Ag3SO4F [P-43m, no. 215] by r²SCAN+SOC -> SOC-induced valence-band spin splitting 0.00 meV, magnitude of the conduction-band spin splitting 0.00 meV
Na2MgHfSe4 [P2/m] by r²SCAN+SOC -> SOC-induced valence-band spin splitting 0.00 meV, valence-band spin-splitting coefficient α 0.00 eV Å, magnitude of the conduction-band spin splitting 0.00 meV, spin-splitting strength α in the conduction band 0.00 eV Å
C14H19NO4S [P21, no. 4] by r²SCAN+SOC -> SOC-induced valence-band spin splitting 1 meV, magnitude of the conduction-band spin splitting 0.00 meV
C4H3N2O3PZn [P21/c, no. 14] by r²SCAN+SOC -> SOC-induced valence-band spin splitting 0.00 meV, valence-band spin-splitting coefficient α 0.00 eV Å, magnitude of the conduction-band spin splitting 0.00 meV, spin-splitting strength α in the conduction band 0.00 eV Å
Cs8H5F3 [R-3m] by r²SCAN+SOC -> SOC-induced valence-band spin splitting 0.00 meV, valence-band spin-splitting coefficient α 0.00 eV Å, magnitude of the conduction-band spin splitting 0.00 meV, spin-splitting strength α in the conduction band 0.00 eV Å
Al4GeS7 [Pmn21, no. 31] by r²SCAN+SOC -> SOC-induced valence-band spin splitting 1 meV, magnitude of the conduction-band spin splitting 0.00 meV
C12H14I2N2O8 [P-1, no. 2] by r²SCAN+SOC -> SOC-induced valence-band spin splitting 0.00 meV, valence-band spin-splitting coefficient α 0.00 eV Å, magnitude of the conduction-band spin splitting 0.00 meV, spin-splitting strength α in the conduction band 0.00 eV Å
SrAlIO6 [P-31c] by r²SCAN+SOC -> SOC-induced valence-band spin splitting 0.00 meV, valence-band spin-splitting coefficient α 0.00 eV Å, magnitude of the conduction-band spin splitting 0.00 meV, spin-splitting strength α in the conduction band 0.00 eV Å